| formula | space group | theory | strong optical absorption onset E_onset at 10 μm⁻¹ [eV] | R at 589 nm [%] | refractive index at a wavelength of 589 nm | imaginary part of the refractive index at 589 nm | refractive index at a wavelength of 193 nm | imaginary part of the refractive index at 193 nm | measured |
|---|---|---|---|---|---|---|---|---|---|
| zinc oxide (ZnO) | P3m1 | LAK | 3.267 | 12.14 | 2.018 | 0.282 | 1.951 | 0.359 | ZnO (wurtzite, P63mc): refractive index = 2 (300 K) |